Calculated properties

Zn4Si3GeN8 [P1], 6 GPa / PET-MAD-S 1.6 (machine-learned potential) / mean atomic volume 10.2 Å³/atom